{"compound": "melilite-type MnO7Si2Sr2", "method": "PBE+U", "maximum site-projected spin moment [μ_B]": 4.590}
{"compound": "AlFeP2S6", "system": "freestanding sheet", "method": "PBE", "maximum site-projected spin moment [μ_B]": 2.653}
{"compound": "Ba2Co3O5", "space_group": "Immm, #71", "method": "PBE+U", "maximum site-projected spin moment [μ_B]": 2.580}
{"compound": "CoI2", "space_group": "C2/m, #12", "method": "r2SCAN", "maximum site-projected spin moment [μ_B]": 2.447}
{"compound": "K2MnO13V4", "space_group": "I4mm, #107", "method": "r2SCAN", "maximum site-projected spin moment [μ_B]": 2.500}
{"compound": "MgHgV3O8", "space_group": "P63mc", "method": "r2SCAN", "maximum site-projected spin moment [μ_B]": 1.020}
{"compound": "RbCdCrF6", "space_group": "Imma", "method": "r2SCAN", "maximum site-projected spin moment [μ_B]": 2.860}
{"compound": "CoF8K2Mn", "space_group": "P21/c, #14", "method": "PBE+U", "maximum site-projected spin moment [μ_B]": 3.790}